periclase (MgO), H interstitial paired with a H interstitial, charge -1, spin 1/2, about D2h symmetry, nucleus: Mg with 1 H at 2.04 Å and 6 O at 2.04 to 2.19 Å, 2.04 Å from the atom with the most spin, mean of 4 alike by HSE06 hybrid DFT (remark: this charge is never the stable one; the isotropic part lacks core polarization) => ²⁵Mg principal hyperfine coupling constant of smallest magnitude -1.06 MHz, ²⁵Mg A-tensor eigenvalue ranked second by absolute value -1.12 MHz, ²⁵Mg HFC principal component Aii (largest in magnitude) -3.62 MHz
monoclinic HfO2 (P21/c), Se on O's site, charge 0, on the O site with 3 Hf at 2.04 to 2.14 Å, atom: Hf with 6 O at 2.03 to 2.26 Å and 1 Se at 2.65 Å, 2.6 Å from the defect by PBEsol ΔSCF on r²SCAN geometries (remark: such values missed their lab check, which had only other elements; the frozen core may make Hf's shifts 10 to 20% too large) => ΔBE(Hf 4f) vs. defect-free bulk -0.07 eV
Se grain-boundary diffusion in fcc Ag along the Σ5 (310)[001] symmetric tilt boundary by DFT (PBEsol) (remark: the same calculation in r2SCAN missed its lab check) => segregation energy, E_seg, with respect to the most stable bulk site in Ag (negative for attraction) -0.51 eV
an α-In2Se3-type monolayer of In2Se3, at -1% biaxial strain, relaxed from a polar start, fourfold metal below and sixfold above by DFT (PBEsol) (remark: not checked against measurements; another form is lower than the polar one) => calculated E_gap 0.82 eV
Nb (Im-3m), Si on Nb's site by PBEsol on r²SCAN geometries (remark: not checked against measurements) => dissolution energy of Si, referenced to bulk Si -1.22 eV
[MoF(OH)3(H2O)2] in aqueous solution, octahedral triplet, two unpaired electrons by B3LYP-D4/C-PCM with 12 explicit outer waters => d_avg(Mo–F) 2.023 Å, Mo–O(H) bond length (avg.) 1.950 Å, average molybdenum–water bond length 2.228 Å, count of donated hydrogen bonds to outer-sphere water 6, number of H-bonds accepted by the solute from the outer waters 6
L12 ScPd3 (Pm-3m) by RPBE + Boltzmann transport (remark: the same calculation in r2SCAN missed its lab check) => electron mean free path at 295 K, ρλ/ρph 9.89 nm, electronic mean free path at 295 K, weighted by contribution to the current 14.5 nm
(Ca, Ti)-codoped w-GaN with Ca on 16.7% and Ti on 16.7% of cation sites, (0001) film, εxx = εyy = -2%, single SQS cell (Ga32Ca8Ti8N48) by r²SCAN+rVV10 (remark: not checked against measurements) => a lattice parameter 3.234 Å, unit-cell dimension along the c axis 5.339 Å